1. PbHfF6 (R-3): DFT (r2SCAN) density 4.88 g/cm³, formation energy ΔE<sub>cp</sub> relative to the most competing phases 63 meV atom⁻¹, energy of cohesion 5.29 eV/atom
2. tetragonal Ba(N<sub>3</sub>)Br (P4/nmm, #129): DFT (r2SCAN) density 3.96 g/cm³, energy of cohesion 4.48 eV/atom
3. B2O3 (Cmcm): DFT (r2SCAN) density 2.32 g/cm³, energy of cohesion 6.69 eV/atom; vs measured: B2O3 (amorphous): density = 1.8 g/cm³ (ambient conditions); B2O3 (hexagonal, P3121): cohesive energy = 6.4718 eV per atom (0 K)
4. Na5Br4Cl (R-3m): DFT (r2SCAN) density 3.07 g/cm³, formation energy ΔE<sub>cp</sub> relative to the most competing phases 4 meV atom⁻¹, energy of cohesion 3.06 eV/atom
5. tetragonal intermetallic MgHfCr<sub>4</sub>Ga<sub>2</sub> (P4/mmm, #123): r2SCAN+rVV10 density 7.25 g/cm³, formation energy ΔE<sub>cp</sub> relative to the most competing phases 95 meV atom⁻¹, energy of cohesion 3.81 eV/atom
6. cubic Cu<sub>8</sub>P<sub>4</sub>H (Pm-3m, #221): DFT (r2SCAN) density 6.42 g/cm³, energy of cohesion 3.55 eV/atom, density of states at the Fermi level 0.406 per eV per atom
7. tetragonal LaOCl: r2SCAN+rVV10 density 5.45 g/cm³, energy of cohesion 6.38 eV/atom; vs measured: density = 5.41 g/cm³ (PbFCl type, X-ray density from lattice constants, X-ray diffraction)
8. hexagonal Ca<sub>3</sub>MgN (calcium magnesium nitride) (P6<sub>3</sub>/mmc, #194): r2SCAN+rVV10 density 1.93 g/cm³, energy of cohesion 3.21 eV/atom
9. monoclinic BaSeS (Cc, #9): r2SCAN+rVV10 density 4.41 g/cm³, formation energy ΔE<sub>cp</sub> relative to the most competing phases 33 meV atom⁻¹, energy of cohesion 4.31 eV/atom
10. orthorhombic LiZnVO4 (lithium zinc vanadium oxide) (Ima2, No. 46): DFT (r2SCAN) density 4.33 g/cm³, formation energy ΔE<sub>cp</sub> relative to the most competing phases 109 meV atom⁻¹, energy of cohesion 4.94 eV/atom; vs measured: LiZnVO4 (spinel, Fd-3m): density = 4.34 g/cm³ (high-pressure spinel form, X-ray density)
11. trigonal Ca<sub>2</sub>C<sub>6</sub>Te (P-3m1, #164): DFT (PBE) density 3.47 g/cm³, formation energy ΔE<sub>cp</sub> relative to the most competing phases -14 meV atom⁻¹, energy of cohesion 6.34 eV/atom, density of states at the Fermi level 0.12 per eV per atom
12. CsCl-type LuCd (Pm-3m, #221): DFT (r2SCAN) density 9.87 g/cm³, formation energy ΔE<sub>cp</sub> relative to the most competing phases -104 meV atom⁻¹, energy of cohesion 3.02 eV/atom, density of states at the Fermi level 0.60 per eV per atom
13. SrCa4 (P63/mmc): r2SCAN+rVV10 density 1.82 g/cm³, energy of cohesion 2.14 eV/atom
14. hexagonal intermetallic LiThPt (P-62m, #189): DFT (r2SCAN) density 11.38 g/cm³, energy of cohesion 5.25 eV/atom, density of states at the Fermi level 0.702 per eV per atom
15. monoclinic ZrGeO<sub>4</sub> (P2/c, #13): DFT (r2SCAN) density 6.08 g/cm³, formation energy ΔE<sub>cp</sub> relative to the most competing phases 61 meV atom⁻¹, energy of cohesion 6.23 eV/atom
16. CuTlInGa3 (P4/nmm): DFT (r2SCAN) density 7.87 g/cm³, formation energy ΔE<sub>cp</sub> relative to the most competing phases 35 meV atom⁻¹, energy of cohesion 2.83 eV/atom, density of states at the Fermi level 0.32 per eV per atom